First-principles data

| Compound | Symmetry | System | Method | Remark | Result |
|---|---|---|---|---|---|
| adsorbate-free Mo (110) facet | - | surface Mo atom (bonded to 10 Mo, and to S of the adsorbate; level with the adsorbate-free surface's top heavy atom) beside intact adsorbed COS, at a coverage of 0.89/nm² | r²SCAN on r²SCAN+rVV10 geometries | partly dissociated, with a bond stretched by over 18%; at best metastable, as a reacted form is lower | ground-state QTAIM charge of Mo 0.21 e; Bader charge on Mo in the core-hole state, including the charge of the hole -0.24 e |
| amorphous In-Ga-Zn oxide (In:Ga:Zn = 1:4:1) | - | Ga atom (bonded to 4 O; 3.85 Å from the defect) at interstitial H (charge +1; as a hydroxyl; nearest metals Ga at 2.3 Å, Zn at 2.3 Å, Ga at 2.4 Å, Ga at 2.5 Å and In at 2.8 Å) | LAK on r²SCAN geometries | such values missed their lab check; a learned potential made the glass; the sign means little, as η is near 1 | ⁷¹Ga QCC (C_Q) 17.5 MHz |
| *RhCl(CO)2 → *Rh(CO)2 + *Cl on C2H5*-precovered Rh(111), 5.0 C2H5* nm⁻² | - | surface cell area 1.01 nm² | optB88-vdW//rev-vdW-DF2 | the same calculation in rev-vdW-DF2 missed its lab check on clean surfaces' barriers | saddle-point energy with respect to the gaseous reactant -2.08 eV; transition-state energy relative to that on the clean surface, both referenced to the gas phase 1.22 eV |
| amorphous In-Ga mixed oxide with a molar In-to-Ga ratio of 3:1 | - | O atom (bonded to 3 In; to 2 In and 1 Ga without the defect; 3.06 Å from the defect) at interstitial H (charge +1; as a hydroxyl; nearest metals In at 2.4 Å, In at 2.6 Å, Ga at 2.8 Å, In at 2.8 Å and In at 3.0 Å) | DFT (r2SCAN) | such values missed their lab check; a learned potential made the glass; includes a lasting rearrangement of the glass | C_Q (e²qQ/h) of ¹⁷O 4.83 MHz; EFG asymmetry parameter η 0.57 |
| reaction of SiHCl3 with HBr to form SiHBrCl2 and HCl in the gas phase | - | - | transition-state theory with Eckart tunneling on r²SCAN-D4//ωB97X-D3(BJ) | the same calculation in ωB97M-V missed its lab check on rates | common logarithm of the high-pressure limiting rate coefficient in cm³ molecule⁻¹ s⁻¹ at 100 °C -32.6; common logarithm of the high-pressure limiting rate coefficient in cm³ molecule⁻¹ s⁻¹ at 200 °C -28.4; common logarithm of the high-pressure limiting rate coefficient in cm³ molecule⁻¹ s⁻¹ at 300 °C -25.6; common logarithm of the high-pressure limiting rate coefficient in cm³ molecule⁻¹ s⁻¹ at 400 °C -23.6 |
| AlN | P63mc | cleavage on the (11-22) plane, wurtzite structure, a corrugated cut whose sides interlock by 0.31 Å, with Al outermost on one side and N on the other | DFT (r2SCAN) | this cut was chosen for its relaxed work, and a flat one may break fewer bonds; on a k-mesh that may miss the band edges | calculated band gap at a rigid opening of 1.05 Å 2.22 eV; calculated band gap at a rigid opening of 1.4 Å 1.27 eV; calculated band gap at a rigid opening of 1.9 Å 0.40 eV; calculated band gap at a rigid opening of 2.6 Å 0.04 eV; calculated band gap at a rigid opening of 3.6 Å 0.00 eV |
| CCHC(CC)CC* → CCHCCC* + C2* on Al/Ru-terminated RuAl(110) | - | - | optB88-vdW//rev-vdW-DF2 | the same calculation in rev-vdW-DF2 missed its lab check | E_TS − E_IS, with the adsorbed reactant as initial state 1.15 eV |
| gas-phase protolysis Pt(CH3)2CpCl + HCl → Pt(CH3)CpCl2 + CH4 | - | - | ωB97X-D3(BJ) | - | internuclear separation of the reacting Pt–C bond in the first reactant 2.05 Å; MBO(Pt–C) for the reacting bond in the first reactant 0.92; atomic charge of Pt in the first reactant from Hirshfeld population analysis 0.49 e; d(H–Cl) of the reacting bond in the second reactant 1.28 Å; Mayer bond order of the reacting H-Cl bond in the second reactant 0.99 |